DFT results

adsorbed H2O on the Si termination of C49-TiSi2(021) (indexed with a < c < b); rev-vdW-DF2; shortest O-Ti distance (adsorbate O, surface Ti) 2.37 Å; d(O–H) in the adsorbate 0.98 Å